Simulation summary

We ran HSE06 on K2Hf3OF12 in R-3m and found that its theoretical VBM–CBM gap is 8.51 eV.